Computed values

Crystal  Case  Theory  Remark  Result
MoO2Cl2 on clean Pd(111)  coverage 0.95 per nm², reacted: split into MoO2Cl (on Pd) and Cl (on Pd), 1 Mo-Cl bond opened  vdW-DF2  the same calculation in r2SCAN+rVV10 missed its lab check; other products may be lower  energy change on reactive adsorption of the gas-phase molecule (negative if exothermic) -1.10 eV
a 6-atom Ag cluster on bare GaN(10-10)  lowest heaped or upright form  r²SCAN+rVV10  -  shortest intracluster Ag–Ag distance 2.58 Å; d_min(N_surf) 2.17 Å; qB(cluster) 0.34 e; Σm_Hirshfeld over the cluster atoms (spin only) 0.0 μ_B; cluster–substrate binding energy excluding the relaxation of the detached cluster (positive = bound) 6.07 eV
CoSi2 thermal ALD with alternating CoCl2 and SiH3Cl pulses, CoCl2 first, on Si-terminated CoSi2(111)  doses: 10 Pa for 2 s then 100 Pa for 10 s, with 5 s purges  a mean-field microkinetic model on rev-vdW-DF2 (worse than guessing on published processes)  this model missed its lab check; growth from the precursor alone may be false; some by-products' volatility is assumed; saturation is unsure, as dense layers rebuild the surface; self-limited growth, off the film's composition; the amount may depend on the film's assumed reach; growth may be false, as a reactant would probably just condense  net GPC (Co, 200 °C) 9.2 atoms/nm²; net GPC (Si, 200 °C) 9.9 atoms/nm²
(100) AgCl  reaction Ag* + NH3(g) → Ag(NH3)* at a top Ag atom (originally bonded to 4 Cl), in-plane supercell area: 1.81 nm2  rev-vdW-DF2//r²SCAN+rVV10  not checked against measurements; the whole slab distorted, so it may not be the real surface  ligand-uptake reaction energy -0.72 eV